At the B2GP-PLYP-D3(BJ)//ωB97X-D3(BJ) level, the gas-phase ion-pair formation e⁻ + TaF3(NH2) → TaF2(NH2)⁺ + F⁻ + e⁻ (remark: not checked against measurements) shows a thermochemical threshold energy at 0 K of 9.50 eV. According to PBE0-D3(BJ)//ωB97X-D3(BJ), the gas-phase dissociative electron attachment e⁻ + Si(tBu)F3 → Si(tBu)F2⁻ + F (remark: not checked against measurements) has a thermochemical threshold energy at 0 K of 5.14 eV. According to B2GP-PLYP-D3(BJ)//ωB97X-D3(BJ), the gas-phase ion-pair formation e⁻ + WMe5 → WMe4⁺ + CH3⁻ + e⁻ (remark: not checked against measurements) has a thermochemical threshold energy at 0 K of 8.35 eV. According to ωB97M-V//ωB97X-D3(BJ), the gas-phase ion-pair formation e⁻ + GaMe3(NH3) → GaMe3⁻ + NH3⁺ + e⁻ (remark: not checked against measurements) has a thermochemical threshold energy at 0 K of 10.97 eV. At the B2GP-PLYP-D3(BJ)//ωB97X-D3(BJ) level, the gas-phase dissociative electron attachment e⁻ + Zr(NCO)(OMe)3 → Zr(NCO)(OMe)2⁻ + OCH3 (remark: not checked against measurements) shows a thermochemical threshold energy at 0 K of 4.34 eV. According to B2GP-PLYP-D3(BJ)//ωB97X-D3(BJ), the gas-phase dissociative electron attachment e⁻ + GeCl3(NEtMe) → GeCl3⁻ + NEtMe (remark: not checked against measurements) has a thermochemical threshold energy at 0 K of -0.66 eV. At the B2GP-PLYP-D3(BJ)//ωB97X-D3(BJ) level, the gas-phase dissociative ionization e⁻ + InCl2(NEt2) → InCl2⁺ + NEt2 + 2 e⁻ (remark: not checked against measurements) shows a thermochemical threshold energy at 0 K of 10.57 eV. At the PBE0-D3(BJ)//ωB97X-D3(BJ) level, the gas-phase dissociative ionization e⁻ + AlMe3(thf) → AlMe2(thf)⁺ + CH3 + 2 e⁻ (thf: tetrahydrofuran) (remark: not checked against measurements) shows a thermochemical threshold energy at 0 K of 8.06 eV. At the r2SCAN-D4//ωB97X-D3(BJ) level, the gas-phase dissociative ionization e⁻ + GaMe(iBu) → Ga(iBu)⁺ + CH3 + 2 e⁻ (remark: not checked against measurements) shows a thermochemical threshold energy at 0 K of 8.54 eV. At the CCSD(T)//ωB97X-D3(BJ) level, dissociative electron capture by gaseous CrO2Br to give CrOBr + O⁻ (remark: not checked against measurements; some of this molecule's thresholds have a large triples correction; spin-contaminated) shows a thermochemical threshold energy at 0 K of 3.39 eV. According to PBE0-D3(BJ)//ωB97X-D3(BJ), the gas-phase ion-pair formation e⁻ + MoMeF2 → MoMeF⁺ + F⁻ + e⁻ (remark: not checked against measurements) has a thermochemical threshold energy at 0 K of 10.13 eV. According to r2SCAN-D4//ωB97X-D3(BJ), the gas-phase dissociative ionization e⁻ + TiClI → TiCl⁺ + I + 2 e⁻ (remark: not checked against measurements) has a thermochemical threshold energy at 0 K of 10.75 eV. At the r2SCAN-D4//ωB97X-D3(BJ) level, the production of PF3⁻ plus Mo(CO)3 by dissociative attachment of a free electron to vapor-phase Mo(CO)3(PF3) (remark: not checked against measurements) shows a thermochemical threshold energy at 0 K of 1.65 eV. According to ωB97M-V//ωB97X-D3(BJ), dissociative electron attachment to gas-phase SiClBrI yielding SiClBr⁻ + I (remark: not checked against measurements) has a thermochemical threshold energy at 0 K of -0.01 eV. At the r2SCAN-D4//ωB97X-D3(BJ) level, the appearance of H⁺ from gaseous GaH2(PH3) under electron impact (co-products: GaH(PH3) + 2 e⁻) (remark: not checked against measurements) shows a thermochemical threshold energy at 0 K of 15.72 eV. According to r2SCAN-D4//ωB97X-D3(BJ), the gas-phase ion-pair formation e⁻ + SiH2(NMe2) → SiH(NMe2)⁺ + H⁻ + e⁻ (remark: not checked against measurements) has a thermochemical threshold energy at 0 K of 9.48 eV.